Simulation summary

HSE06 hybrid DFT gives the (100) surface of cesium titanium fluoride (CsTiF4) (P4/nmm) (top layer CsF, then F, from the bulk band edges) a conduction band minimum below the vacuum level of 0.1 eV.

HSE06 hybrid DFT predicts that the (110) surface of gallium chromium molybdenum oxide (Ga2CrMoO6) (C2/c) (top layer O, then Cr, from the bulk band edges) has a conduction band minimum below the vacuum level of 2.8 eV.

HSE06 hybrid DFT predicts that a (112)-oriented ordered Cd0.5Zn0.5Te surface (P-4m2) (top layer Te, then CdZn, from the bulk band edges) has a conduction band minimum below the vacuum level of 3.8 eV.

HSE06 hybrid DFT predicts that the (010) surface of CsHSi2O5 (Pnma) (ending in half a plane of O over half a plane of H, half a plane of O, Si, CsO, Si, 2 O, H, 2 O and Si, from the bulk band edges) has a conduction band minimum below the vacuum level of 1.0 eV.

r2SCAN meta-GGA gives a (20-1)-oriented Ag2Al2SeS3 surface (C2) (top layer Ag, then S, from the bulk band edges) a conduction band minimum below the vacuum level of 3.7 eV.

r2SCAN meta-GGA predicts that the (101) surface of Pr6N3S4Br (Pnma) (ending in Pr over Pr2NS2Br, from the bulk band edges) (remark: 4f levels left out) has a conduction band minimum below the vacuum level of 3.3 eV.

HSE06 hybrid DFT predicts that the (20-1) surface of bismuth indium tin selenide (Bi3InSn2Se8) (C2/m) (top layer a half-occupied layer of Bi, then Sn, from the bulk band edges) has a conduction band minimum below the vacuum level of 4.1 eV.

HSE06 hybrid DFT predicts that a (010)-oriented Nd2Co(SO4)2(TeO3)2 surface (P-1) (top layer O, then O and O, from the bulk band edges) (remark: 4f levels left out) has a conduction band minimum below the vacuum level of 2.7 eV.

HSE06 hybrid DFT gives a (100)-oriented double perovskite Ba2LuSbO6 surface (top layer LuSbO4, then O, from the bulk band edges) a conduction band minimum below the vacuum level of 1.1 eV.

r2SCAN+U gives the (001) surface of barium vanadium oxide (Ba3V2O7) (I4/mmm) (top layer BaO, then VO2, from the bulk band edges) (remark: The ionisation energy lies outside the usual range, so it may be wrong) a conduction band minimum below the vacuum level of 1.0 eV.

r2SCAN meta-GGA gives a (20-1)-oriented BaBiBS4 surface (C2/m) (top layer Ba, then S, from the bulk band edges) a conduction band minimum below the vacuum level of 2.8 eV.

r2SCAN meta-GGA gives the (100) surface of HgZnS2 (P-4m2) (ending in HgS over ZnS, from the bulk band edges) a conduction band minimum below the vacuum level of 5.2 eV.